## monoclinic HfZrTi4N6 (C2/m), neutral Hf-on-Ti antisite defect (site 1 of 2), 24-site supercell
DFT (PBEsol) results
density of states within about 0.4 eV of the Fermi level: 0.362 states/eV per atom

## Lu3ScS4 (Pm-3m)
r2SCAN meta-GGA results
density of states within about 0.4 eV of the Fermi level: 0.428 states/eV per atom
highest zone-centre vibration of the computed cell: 311.5 cm⁻¹
energy of mixing from ScS and LuS in the Fm-3m structure: 1.550 meV/atom

## orthorhombic HfTiGe2Si2 (F222), Sn-on-Si substitution, with 12.5% tin
r2SCAN meta-GGA results
density of states within about 0.4 eV of the Fermi level: 0.334 states/eV per atom

## monoclinic Mo6C5 (C2/m)
DFT (PBEsol) results
density of states within about 0.4 eV of the Fermi level: 0.575 states/eV per atom

## orthorhombic TaW3Si8 (Cmmm), Al-on-Si substitution (next to 5 Si, 1 Ta and 4 W), 1 in every 24 substituted
DFT (PBEsol) results
density of states within about 0.4 eV of the Fermi level: 0.248 states/eV per atom

## rhombohedral Ti3HfCN3 (R3m), Bi-on-Hf substitution, 1 in every 4 substituted
r2SCAN+SOC results
density of states within about 0.4 eV of the Fermi level: 0.348 states/eV per atom

## PdS2 (Pbca), neutral Pd vacancy, 24-atom cell
DFT (PBE) results
remark: doubtful: the average over energy may be far from the value at the Fermi level itself, and can even change the other way
density of states within about 0.4 eV of the Fermi level: 0.276 states/eV per atom

## tetragonal MgRuSn4 (I4/mcm), neutral Ru-on-Mg antisite defect, 24-site supercell
r2SCAN meta-GGA results
density of states within about 0.4 eV of the Fermi level: 0.292 states/eV per atom

## body-centered cubic vanadium metal
r2SCAN meta-GGA results
density of states within about 0.4 eV of the Fermi level: 1.513 states/eV per atom
Drude plasma energy (mean over directions): 8.423 eV
resistivity times mean free path, ρλ (mean over directions): 3.449 10⁻¹⁶ Ω m²
experiment: plasma energy = 4.92 eV (from infrared Drude fit, optical)

## orthorhombic Ni12Al2BiSb (Fmm2)
DFT (PBEsol) results
density of states within about 0.4 eV of the Fermi level: 0.805 states/eV per atom

## AlAg (P4/mmm), neutral Ag vacancy (next to 8 Ag and 4 Al), 24-atom cell
r2SCAN meta-GGA results
remark: doubtful
density of states within about 0.4 eV of the Fermi level: 0.305 states/eV per atom

## trigonal Ta2TiC3 (P-3m1), N-on-C substitution (next to 3 Ta and 3 Ti), 1 in every 12 substituted
DFT (PBE) results
density of states within about 0.4 eV of the Fermi level: 0.337 states/eV per atom

## cubic CoCuAl (F-43m)
DFT-LDA results
density of states within about 0.4 eV of the Fermi level: 1.149 states/eV per atom
largest spin moment on one atom: 0.001 μB

## rhombohedral In3Te4 (R-3m)
r2SCAN+D3(BJ) results
density of states within about 0.4 eV of the Fermi level: 0.221 states/eV per atom

## trigonal Cd3SSe2 (P-3m1), Sb-on-S substitution, 1 in every 4 substituted
optB88-vdW results
density of states within about 0.4 eV of the Fermi level: 0.258 states/eV per atom

## hexagonal BaTaS3 (P6_3/mmc)
DFT (PBEsol) results
remark: doubtful
density of states within about 0.4 eV of the Fermi level: 0.259 states/eV per atom

## orthorhombic TiCrO4 (Pmn2_1)
WC results
density of states within about 0.4 eV of the Fermi level: 0.181 states/eV per atom
spin polarisation near the Fermi level: 99.94 %
largest spin moment on one atom: 1.954 μB

## orthorhombic Hf2TiCN2 (Imm2)
DFT (PBE) results
density of states within about 0.4 eV of the Fermi level: 0.308 states/eV per atom

## tetragonal Fe3Co2Pd (P4/mmm)
DFT (PBE) results
density of states within about 0.4 eV of the Fermi level: 0.790 states/eV per atom
spin polarisation near the Fermi level: -58.48 %
largest spin moment on one atom: 2.883 μB

## cubic Hf4CN3 (Pm-3m)
DFT-LDA results
density of states within about 0.4 eV of the Fermi level: 0.249 states/eV per atom
shear modulus (Hill average): 193.5 GPa
Young's modulus (Hill average): 477.8 GPa
energy of mixing from HfC and HfN in the Fm-3m structure: -43.42 meV/atom
Poisson's ratio (Hill average): 0.234
longitudinal speed of sound in a polycrystal: 6.299 km/s

## hexagonal TaMoS2Te2 (P-6m2), neutral O at an interstitial site, 24-site supercell
PBE+D3(BJ) results
remark: doubtful
density of states within about 0.4 eV of the Fermi level: 0.308 states/eV per atom

## NaSn2 (C2/m), neutral Sn vacancy (site 5 of 5), 24-atom cell
DFT (PBE) results
density of states within about 0.4 eV of the Fermi level: 0.292 states/eV per atom

## monoclinic Pt2Li3AgH4 (C2)
DFT-LDA results
remark: doubtful
density of states within about 0.4 eV of the Fermi level: 0.132 states/eV per atom

## orthorhombic Mg2Cd2SeTe3 (Pmmm)
DFT (PBE) results
density of states within about 0.4 eV of the Fermi level: 0.173 states/eV per atom

## orthorhombic WMoN2 (Pmm2), neutral missing N atom (next to 2 Mo and 4 W), 32-site supercell
r2SCAN meta-GGA results
density of states within about 0.4 eV of the Fermi level: 0.461 states/eV per atom

## tetragonal SrCu2Sb2 (P4/nmm), neutral native Sr interstitial, 30-site supercell
revTPSS results
density of states within about 0.4 eV of the Fermi level: 0.275 states/eV per atom

## monoclinic Ir2PtNiSi4 (Pm), Zn-on-Ir substitution (next to 2 Ir, 2 Ni and 6 Si), 1 in every 8 substituted
DFT-LDA results
density of states within about 0.4 eV of the Fermi level: 0.231 states/eV per atom

## delta′-niobium(III) nitride, C-on-N substitution, 1 in every 18 substituted
DFT-LDA results
density of states within about 0.4 eV of the Fermi level: 0.242 states/eV per atom

## C40 niobium digermanide
WC results
density of states within about 0.4 eV of the Fermi level: 0.357 states/eV per atom

## tetragonal TiMoPd2Si4 (P4/mmm), Au-on-Pd substitution (next to 2 Pd, 8 Si and 4 Ti), 1 in every 8 substituted
AM05 results
density of states within about 0.4 eV of the Fermi level: 0.482 states/eV per atom

## L12 Pt3Zn, Pd-on-Pt substitution, 1 in every 24 substituted
DFT (PBEsol) results
density of states within about 0.4 eV of the Fermi level: 0.759 states/eV per atom

## tetragonal Sr2Co2O5 (P4/mmm)
DFT (PBE) results
remark: doubtful
density of states within about 0.4 eV of the Fermi level: 0.549 states/eV per atom
spin polarisation near the Fermi level: -83.90 %